Task: estimate the RPBE result for Sc substituting for Al at the asymmetric 35.4° grain boundary (1 -4 1)/(-11 -4 5) (Σ27) in L12 Al3Sc (areal antisite concentration of 1.88 nm⁻², lowest-energy geometry obtained) (remark: not checked against measurements).
Answer: segregation energy from a substitutional site in bulk Al3Sc (negative if bound) (mean per antisite atom) -1.21 eV